YCu4Al2 (I4/mmm)
functional: PBEsol
elastic constant C33: 240.2 GPa
elastic constant C44: 50.61 GPa
Poisson's ratio (Hill average): 0.295
longitudinal speed of sound in a polycrystal: 5.512 km/s
transverse speed of sound in a polycrystal: 2.973 km/s
elastic Debye temperature: 405.1 K

In4AlP2Sb3 (C2), (100) face, 14.6 Å film
functional: HSE06
electron affinity: 3.16 eV

Li3NbO4 (Pmn21), (010) face, 11.2 Å film
functional: HSE06
calculated smallest direct gap: 6.597 eV

LuCuO2 (R-3m), zirconium substituting for lutetium, 1 in 7
functional: PET-OMat-S (machine-learned potential)
substitution energy: 1.10 eV

MgPdAu6 (Fmmm)
functional: WC
density of states within about 0.2 eV of the Fermi level: 0.316 states/eV per atom

CoAlCl6, sheet
functional: r2SCAN
lattice constant a: 5.862 Å
height between the outermost atoms: 2.593 Å

In7GaPAs7 (P1), neutral gallium antisite on the arsenic site (site 4 of 7), 32-atom cell
functional: LDA
calculated gap between filled and empty levels: 0.000 eV

HfFeIr2CoNiGa2 (I212121)
functional: r2SCAN
density of states within about 0.4 eV of the Fermi level: 0.452 states/eV per atom
spin polarisation near the Fermi level: -6.55 %
largest spin moment on one atom: 2.961 μB

TaWMo2Se8 (Cm), niobium substituting for molybdenum (site 1 of 2), 1 in 4
functional: HSE06+D3(BJ)
remark: doubtful: the cells may differ in a second way, such as a distortion that only some of them made, so their differences needn't come from the stated change
density of states within about 0.4 eV of the Fermi level: 0.275 states/eV per atom

TaNb2CN2 (P3m1), neutral niobium antisite on the tantalum site (site 2 of 2), 48-atom cell
functional: HSE03
density of states within about 0.4 eV of the Fermi level: 0.263 states/eV per atom

Sc2Ni12P7 (P-6), neutral scandium-site vacancy (18-fold site), 42-atom cell
functional: r2SCAN
density of states within about 0.4 eV of the Fermi level: 0.534 states/eV per atom

ScPtNiGa (P63mc), (10-10) face, 7.2 Å film
functional: r2SCAN
density of states within about 0.2 eV of the Fermi level: 0.544 states/eV per atom

Ta3V7Ge6 (P-62m), carbon substituting for germanium (next to 2 Ge, 2 Ta and 7 V), 1 in 12
functional: r2SCAN
lattice constant a: 7.330 Å
lattice constant c: 4.931 Å
mean distance from the doped site to its 11 nearest neighbours: 2.538 Å
change in volume per atom: -2.143 %

Pt5Cu (Cmmm)
functional: EAM (force field)
volume: 14.3 Å³/atom

HfTi5N4O6 (Cm), phosphorus substituting for nitrogen (site 1 of 4), 1 in 12
functional: PBEsol
calculated widest gap near the Fermi level: 1.112 eV
calculated gap between filled and empty levels: 1.112 eV

Ba4PtO6 (R-3c), neutral interstitial barium, 44-atom cell
functional: PBEsol
calculated widest gap near the Fermi level: 0.629 eV
calculated gap between filled and empty levels: 0.629 eV

CoPSe (P21/c), (100) face, 11.1 Å film
functional: r2SCAN
surface energy: 0.62 J/m2

TiNb2Mo3 (P4/mmm), Hf substituting for Nb, 1 in 8
functional: r2SCAN+rVV10
density of states within about 0.4 eV of the Fermi level: 1.074 states/eV per atom

IrGaGe2 (Cmcm)
functional: PBEsol
bulk modulus: 141 GPa

InAl3PAs3 (P3m1), selenium substituting for phosphorus (next to 3 Al and 1 In), 1 in 6
functional: MACE-MPA-0 (machine-learned potential)
substitution energy: -0.29 eV

CaZn4Ge3 (P4/mmm), gallium substituting for germanium (5-fold site), 1 in 12
functional: PBEsol
density of states within about 0.4 eV of the Fermi level: 0.203 states/eV per atom

YMnFeSi2 (I-4m2), (100) face, 3.8 Å film
functional: PBEsol+DMFT
calculated band gap: 0.00 eV

La2PdSi3 (Fmmm), neutral silicon antisite on the palladium site, 24-atom cell
functional: r2SCAN+SOC
density of states within about 0.4 eV of the Fermi level: 0.368 states/eV per atom

HfRu3C (Pm-3m), phosphorus substituting for carbon, 1 in 8
functional: r2SCAN
density of states within about 0.4 eV of the Fermi level: 0.321 states/eV per atom